- monoclinic AgTlSe2O8 [C2/m, monoclinic]: r²SCAN mean distance from the Tl site to its 6 nearest neighbours 2.259 Å